Simulation summary

Within DD-r²SCANH, CdZn5S6 (space group R3) is found to have a computed largest Eg near the Fermi energy of 3.736 eV and a computed HOMO-LUMO energy gap ΔEHL of 3.736 eV.
As substituting for Ti in baddeleyite-type TiO2 (space group P21/c) (25% As) was studied in DFT-HSE06, where its computed largest Eg near the Fermi energy equals 2.397 eV and its computed HOMO-LUMO energy gap ΔEHL equals 0.000 eV. When undoped TiO2 (anatase, I41/amd) is measured, the band gap is 3.2 eV.
Within DFT-HSE06, SnPSe3 (space group P21/c) is found to have a computed largest Eg near the Fermi energy of 2.375 eV and a computed HOMO-LUMO energy gap ΔEHL of 2.375 eV. In experiments on it, the band gap is 1.73 eV (single crystal).
Within DD-r²SCANH, Sc2S3 (space group C2/c) is found to have a computed largest Eg near the Fermi energy of 2.179 eV and a computed HOMO-LUMO energy gap ΔEHL of 2.179 eV. In experiments on Sc2S3 (Fddd), the band gap is 2.8 eV.